{"compound": "red copper oxide", "space_group": "Pn-3m", "system": "Na-on-Cu substitution (Na_Cu), charge 0, atom: Cu with 2 O at 1.83 to 1.84 Å, 3.1 Å from the defect", "method": "PBEsol ΔSCF on r2SCAN geometries", "remark": "such values missed their lab check, which had only other elements", "binding-energy shift of the Cu 2p photoemission peak from its position in the defect-free material [eV]": 0.15}